Calculated properties

Compound  Functional  Result
adsorbed cyclo[C(CH(CH3)2)CH(O)CHC(CH3)CHCH] on the Ru(0001) surface  rev-vdW-DF2  net atoms-in-molecules (AIM) charge of the adsorbate -0.77 e; ΔΦ (after minus before adsorption) at one adsorbate per 1.59 nm² -0.92 eV; ω_max of the adsorbate (harmonic) 3034 cm^-1
Mo(CO)(NO) adsorbed on the Mo(110) surface  rev-vdW-DF2  net atoms-in-molecules (AIM) charge of the adsorbate -1.92 e; ΔΦ (after minus before adsorption) at one adsorbate per 1.12 nm² -0.06 eV; ω_max of the adsorbate (harmonic) 1219 cm^-1